B2GP-PLYP-D3(BJ)//ωB97X-D3(BJ) predicts that dissociative ionization of gaseous Si(SiCl3)Cl2 into Si(SiCl3)Cl + Cl⁺ + 2 e⁻ by electron impact (remark: not checked against measurements) has an Eth (thermochemical, 0 K) of 16.34 eV. ωB97M-V//ωB97X-D3(BJ) gives the fragmentation of gaseous CF3SO3H⁺ to CF2SO2OH⁺ and a neutral F atom (parent molecule: trifluoromethanesulfonic acid) (remark: not checked against measurements) an energy of dissociation at 0 K of 2.71 eV. DFT-HSE06 gives a Co interstitial defect (Co_i) in 2H-tungsten(IV) selenide (remark: a lower state may be missing; this method missed its lab check on levels) a FWHM at 300 K of the luminescence from hole capture by a centre of charge 0 of 0.23 eV. harmonic transition-state theory on rev-vdW-DF2 gives the reaction Ti(N(CH3)2)2* → Ti(N(CH3)2)* + N(CH3)2* on Si-terminated C49-TiSi2(021) (axes a < c < b) (remark: this method missed its lab check on barriers) a 200 °C forward rate constant, log10(k/s⁻¹) of 9.6, a 300 °C forward rate constant, log10(k/s⁻¹) of 10.2, a 400 °C forward rate constant, log10(k/s⁻¹) of 10.7 and a log₁₀(k_−1/s⁻¹), reverse step, per site with θ = 1 for each reacting adsorbate, T = 300 °C of 7.4. rev-vdW-DF2//r2SCAN+rVV10 gives the reaction [C6H5O]* + MoO2Cl2 → Cl* + [C6H5O]MoO2Cl at a full inhibitor layer of phenol (bound by phenol → C6H5O* + H*; 1.7 per nm²), less one molecule per cell, on amorphous Si3N4 with 4.3 NH2 and 4.3 NH per 100 Å² of surface (supercell area of 1.16 nm²) (remark: not checked against measurements; its edge-sharing tetrahedra may be unusually reactive; one patch of a glass that a learned potential made; the slab has a lower form) an apparent activation energy relative to the separated reactants of 0.64 eV, a transition-state energy relative to the adsorbed state of 1.91 eV, a ΔEr for forming the adsorbed products from the non-interacting reactants of -0.44 eV and an energy of the separated products relative to the separated reactants of 0.27 eV. binary-encounter-Bethe (BEB) theory on Hartree-Fock orbitals with an ωB97M-V threshold predicts that gaseous SbH2Cl (name: chlorodihydridoantimony) (remark: not checked against measurements) has an ionization rate constant Kiz for Maxwellian electrons at Te = 2 eV of 2.6e-16 m³/s, an ionization rate constant Kiz for Maxwellian electrons at Te = 3 eV of 2.2e-15 m³/s, an ionization rate constant Kiz for Maxwellian electrons at Te = 5 eV of 1.4e-14 m³/s and an ionization rate constant Kiz for Maxwellian electrons at Te = 10 eV of 6.8e-14 m³/s. rev-vdW-DF2//r2SCAN+rVV10 predicts that the reaction AsH3(g) → AsH2* + H* (dissociative adsorption) at the two atoms of one dimer (bare Ge and bare Ge) on clean Ge(001)-2×1 with −1.5% in-plane biaxial strain (surface supercell of 2.48 nm²) (remark: r2SCAN+rVV10 missed its lab check on barriers) has a forward reaction barrier from the adsorbed state of 0.76 eV, a TS energy vs. separated reactants of 0.14 eV and an activation energy for the back reaction of 1.51 eV. LAK on r2SCAN geometries predicts that an O atom (neighbours Ga at 1.80 Å (which has 4 O), Ga at 1.94 Å (5 O), Zn at 1.99 Å (3 O); 3.05 Å from the defect) at interstitial H (charge -1; as H on metal; nearest metals Zn at 1.7 Å, Zn at 1.8 Å, Zn at 3.5 Å, Ga at 3.6 Å and In at 3.7 Å) in a-InGaZnO4 (low density, 5.24 g/cc) (remark: such values missed their lab check; a learned potential made the glass; usually not the lowest form at this charge; includes a lasting rearrangement of the glass; the sign means little, as η is near 1) has a C_Q (e²qQ/h) of ¹⁷O of 4.34 MHz and an asymmetry parameter η of the electric field gradient tensor of 0.96.